DFT results

| Formula | System | Theory | Remark | Log10 of the rate of crossing the barrier in s⁻¹ (from the gas at 1 Torr, per free site, 600 °C) | Log10 of the rate constant of crossing the barrier in s⁻¹ (from the adsorbed state, 25 °C) | Log10 of the rate constant of crossing the barrier in s⁻¹ (from the adsorbed state, 250 °C) | Log10 of the rate constant of crossing the barrier in s⁻¹ (from the adsorbed state, 600 °C) |
|---|---|---|---|---|---|---|---|
| OH-functionalized amorphous SiO$_2$ at 4.1 OH/nm² | etch step (*O)Si(OH)3 + H3PO4(g) → *OH + Si(OH)3(OPO(OH)2)(g) (H3PO4 breaking the last Si-O back bond; once the site has reacted with 2 H2O), reaction site: Si, initial bonds to O: 1.61, 1.61, 1.63 and 1.65 Å, bond broken: 1.63 Å, cell area: 1.45 nm² | transition-state theory on HSE06-D3(BJ)//r2SCAN+rVV10 with a ωB97M-V cluster correction | r2SCAN+rVV10 missed its lab check on barriers; a higher saddle may lie on the way; one patch of a glass that a learned potential made; one site of one small amorphous model; the products lie above the transition state; the surface is metastable, as it has a lower form | -4.8 | -21.2 | -7.5 | -0.2 |